Calculated properties

* NpPt [Cmcm], (010) slab, 10.3-Å-thick slab: PBEsol theoretical E_gap 0.00 eV
* BaZnTiSe4 [P4/nbm], (100) surface, 12.2 Å film: HISS theoretical smallest direct gap 3.178 eV
* MoCoGa [F-43m]: mBEEF (remark: doubtful: it includes the strain energy of another functional's geometry) ΔE_f -0.15 eV atom⁻¹
* HfS3 [P21/m], Li substituting for Hf, 1 in 8: r²SCAN+D3(BJ) lattice constant a 5.124 Å, b-axis lattice constant 3.584 Å, lattice parameter c 9.090 Å, mean dopant–neighbour distance over the 8 closest atoms 2.808 Å, change in cell volume per atom 1.377 %
* LaNi4Ge2 [I4/mcm], (101) surface, 5.2 Å film: HSE06 (remark: doubtful: it includes the strain energy of another functional's geometry) E_surf 1.32 J m⁻²
* ZrAg4 [C2/m]: PBEsol (remark: doubtful: it relaxed to a cell whose proportions differ from the given one's by over 8%) bulk modulus 121 GPa
* UPdSn [P63/mmc], (10-10) slab, 17.0-Å-thick slab: PBEsol+D3(BJ) (remark: doubtful: it includes the strain energy of another functional's geometry) E_surf 2.16 J m⁻²
* YScAuAg [F-43m], (110) slab, 9.8-Å-thick slab: HISS WF 3.56 eV
* ordered WS1.4Se0.6 [Cm], sheet, 1 ML: r²SCAN+D3(BJ) ΔE_f -0.80 eV atom⁻¹
* ScTiSnN [P63mc], neutral point defect Ti(Sn), supercell size: 32 atoms: AM05 density of electronic states g(E) within roughly 0.4 eV on either side of the Fermi level 0.588 states/eV per atom
* HfNi7As2 [I4/mmm]: MVS density of electronic states g(E) within roughly 0.4 eV on either side of the Fermi level 0.469 states/eV per atom
* Hf5TaRu6 [Immm]: MS0 density of electronic states g(E) within roughly 0.4 eV on either side of the Fermi level 0.440 states/eV per atom
* ZrPtSi [P63mc], (10-10) slab, 10.9-Å-thick slab: HSE06 theoretical E_gap 0.00 eV
* ordered Mg0.25Cd0.25Zn0.5O [P-42m], point defect Bi(Mg), substituted fraction x = 1/4: HSE06 energy of substitution 5.30 eV
* AlB2-type zirconium diboride [P6/mmm], point defect Al(Zr), substituted fraction x = 1/8: r2SCAN energy of substitution 3.73 eV
* Sr2TaNbO7 [Amm2]: PBEsol cell volume per atom 13.9 Å^3/atom
* Ti3Co5Al2 [P4/mmm]: r2SCAN (remark: doubtful) C44 110.5 GPa, Poisson's ratio (Hill) 0.246, longitudinal wave velocity of the polycrystalline aggregate 6.927 km s⁻¹, transverse wave speed c_T in a polycrystalline solid 4.020 km s⁻¹, Debye temperature (elastic) 571.3 K
* ordered PdIn0.5Al0.5 [P4/mmm], (110) slab, 4.3-Å-thick slab: r²SCAN+SOC (remark: doubtful: it includes the strain energy of another functional's geometry) E_surf 1.17 J m⁻²
* Ca2Mg3Y [P4/mmm], (110) slab, 10.8-Å-thick slab: r2SCAN avg. NN distance r_NN 3.283 Å, film thickness (nucleus to nucleus) 8.515 Å, closest atom–atom distance 3.155 Å
* Cu2HgSnTe4 [I-42m], Zn substituting for Hg, 1 in 4: GAM (remark: doubtful: it includes the strain energy of another functional's geometry) energy of substitution -0.48 eV
* lithium zinc germanate [Pmn21]: rigid-ion Morse (force field) cell volume per atom 10.9 Å^3/atom
* Sc10Sb3Te3 [P-62m], point defect Lu(Sc) (next to 3 Sb, 2 Sc and 3 Te), substituted fraction x = 1/20: r²SCAN+SOC (remark: doubtful: it includes the strain energy of another functional's geometry) energy of substitution 0.28 eV
* ordered Hg0.5Zn0.5Te [Pna21], (100) slab, 3.8-Å-thick slab: PBEsol ionization potential 5.22 eV
* lithium aluminum selenide [I-42d], (110) slab, 4.1-Å-thick slab: LDA electron affinity (EA) 3.36 eV
* Pd2Ge [I4/mmm], point defect Bi(Ge), substituted fraction x = 1/8: PBEsol energy of substitution 1.55 eV
* Sn2Ge3S2Se3 [Cm]: PBEsol+SOC (remark: doubtful: it includes the strain energy of another functional's geometry) ΔE_f -0.33 eV atom⁻¹
* TiSn3S2Se6 [P3m1], neutral point defect Ti(Sn) (site 2 of 3), supercell size: 36 atoms: r²SCAN+D3(BJ)-ATM net spin magnetisation per cell 0.061 μ_B, largest local magnetic moment (spin contribution) 0.042 μ_B
* HfIrGe [Pnma]: PBEsol density of electronic states g(E) within roughly 0.4 eV on either side of the Fermi level 0.526 states/eV per atom
* ZrAuIn [F-43m], (110) slab, 11.3-Å-thick slab: HSE06 WF 4.14 eV
* Fe2Ga2S5 [P63/mmc], sheet, 2 layers: rVV10 (remark: not the ground state) cleavage energy E_cl -0.56 J m⁻²
* PtAg [Pmmn], (010) slab, 7.1-Å-thick slab: PBEsol WF 5.22 eV
* Cd5Zn5S8Te2 [P1], Sb substituting for Cd (site 5 of 5), 1 in 10: r²SCAN+D3(BJ) (remark: doubtful: it includes the strain energy of another functional's geometry) energy of substitution 2.83 eV